Pb3Hg3S2Se4 in P-3m1 was studied in PET-OMat-S (machine-learned potential), where its formation enthalpy equals -0.29 eV/atom.

Ca2GeTe4 in No. 11 was studied in DFT-PBEsol, where its formation enthalpy equals -0.82 eV/atom.

HgMg2SSe2 in No. 36 was studied in DFT-PBEsol, where its formation enthalpy equals -0.90 eV/atom.

Within DFT-r2SCAN, Cl4InNa2Tl in No. 74 is found to have a formation enthalpy of -1.54 eV/atom.

Within DFT (LDA), Au5Li4 in No. 139 (remark: doubtful: it includes the strain energy of another functional's geometry) is found to have a formation enthalpy of -0.44 eV/atom.

Within PET-OMat-S (machine-learned potential), Hf3In2 in R-3m is found to have a formation enthalpy of -0.09 eV/atom.

Within BEEF-vdW, Gd4BiSbC4 in P4/mmm (remark: doubtful: it includes the strain energy of another functional's geometry) is found to have a formation enthalpy of 0.27 eV/atom.

Within BEEF-vdW, CoCuO6Y2 in No. 148 (remark: doubtful: it includes the strain energy of another functional's geometry) is found to have a formation enthalpy of -2.15 eV/atom.

Within DFT-PBEsol, Cu3Ir2Pt2 in No. 12 is found to have a formation enthalpy of 0.04 eV/atom.

BaPdSb in No. 194 was studied in r²SCAN+SOC, where its formation enthalpy equals -1.03 eV/atom.

AgAu2Pb2Pd3 in No. 38 was studied in DFT-r2SCAN, where its formation enthalpy equals -0.11 eV/atom.

Within SCAN, cesium tetrafluoroantimonate(III) in No. 5 (remark: doubtful: it includes the strain energy of another functional's geometry) is found to have a formation enthalpy of -2.72 eV/atom.